First-principles data

AuBa2PdSb2 [P-6m2, hexagonal] | r2SCAN+rVV10 | permittivity at 633 nm (ε1) 3.2 | permittivity at 633 nm (ε2) 13
Au4Ba3Sb2 [C2/m, monoclinic] | r2SCAN+rVV10 | permittivity at 633 nm (ε1) 7.7 | permittivity at 633 nm (ε2) 13
Sc2MgNb [P4/mmm] | r2SCAN | permittivity at 633 nm (ε1) -7.4 | permittivity at 633 nm (ε2) 21
InPt2Zr2 [P4/mbm, tetragonal] | r2SCAN | permittivity at 633 nm (ε1) 3.6 | permittivity at 633 nm (ε2) 17